Calculated properties

Within r2SCAN, K2SrP2O7 (P21/c) (remark: without LO-TO splitting) is found to have a maximum zone-center phonon frequency (no LO-TO splitting) of 1190 cm⁻¹.
Within r2SCAN, α-Si$_3$N$_4$ is found to have a static ε$_r$ of 8. As measured, it has a static permittivity of 7.68 (α, CVD, at 35 GHz, density 3.15 g/cm3).
Within r2SCAN+U, orthorhombic Mo$_2$Y$_5$O$_{12}$ (#31) (at 300 K) is found to have a lattice thermal conductivity κ$_L$ in the a direction of 4.6 W/(m·K), a κ$_{lat}$ (b axis) of 4.5 W/(m·K) and a lattice thermal conductivity along the c axis of 3.5 W/(m·K).
TiFeRuGe (F-43m) was studied in r2SCAN, where its heat capacity per unit mass at constant volume and 298 K equals 0.324 kJ/(kg K).
orthorhombic CrMnAgS$_4$ (#74) (at 600 K) was studied in r2SCAN, where its phonon frequency at which cumulative κ$_{lat}$ reaches 50% of the total equals 47 cm⁻¹ and its phonon frequency at which cumulative κ$_{lat}$ reaches 90% of the total equals 167 cm⁻¹.
GdGaO3 (R-3c) was studied in r2SCAN (remark: has imaginary modes; without LO-TO splitting), where its maximum zone-center phonon frequency (no LO-TO splitting) equals 727 cm⁻¹.
Electron carriers in rhombohedral PrBa$_2$SbO$_6$ (#148) was studied in HSE06, where its 900 K Seebeck coefficient when doped to 1e+18 carriers per cubic centimeter equals -638 uV/K, its 900 K Seebeck coefficient when doped to 1e+19 carriers per cubic centimeter equals -441 uV/K, its 900 K Seebeck coefficient when doped to 1e+20 carriers per cubic centimeter equals -254 uV/K and its 900 K Seebeck coefficient when doped to 1e+21 carriers per cubic centimeter equals -99 uV/K.
Electron carriers in tetragonal In$_2$Sr$_3$O$_6$ (#139) was studied in HSE06 + spin-orbit coupling, where its 600 K Seebeck coefficient when doped to 1e+18 carriers per cubic centimeter equals -461 uV/K, its 600 K Seebeck coefficient when doped to 1e+19 carriers per cubic centimeter equals -268 uV/K and its 600 K Seebeck coefficient when doped to 1e+20 carriers per cubic centimeter equals -107 uV/K.